r²SCAN+rVV10 gives Y4NiTeSe2 (P2/m) a plasma frequency of 2.57 eV, a rms Fermi velocity of 3.30 ×10⁵ m/s, a resistivity times mean free path of 26.3 ×10⁻¹⁶ Ω m², a lowest plasma frequency of 2.27 eV, a highest plasma frequency of 2.85 eV and a resistivity times mean free path along best axis of 22.0 ×10⁻¹⁶ Ω m².
r²SCAN gives MgTi2 (Cmcm) a plasma frequency of 1.28 eV, a rms Fermi velocity of 1.79 ×10⁵ m/s, a resistivity times mean free path of 57.9 ×10⁻¹⁶ Ω m², a lowest plasma frequency of 1.01 eV, a highest plasma frequency of 1.44 eV and a resistivity times mean free path along best axis of 48.1 ×10⁻¹⁶ Ω m².